DFT results

Crystal & Symmetry & Functional & Energy of formation [eV per atom] \\
\hline
Ga$_{3}$LuO$_{6}$ & R3 & revPBE & -2.04 \\
ordered Ga$_{0.5}$Al$_{0.5}$P$_{0.5}$Sb$_{0.5}$ & R3m & PET-MAD-S 1.6+D3(BJ) (machine-learned potential) & -0.36 \\
YSc2AlN4 & I-4m2 & PBEsol & -1.65 \\
ScNbO$_{4}$ (scandium orthoniobate) & P-4m2 & PBEsol & -3.08 \\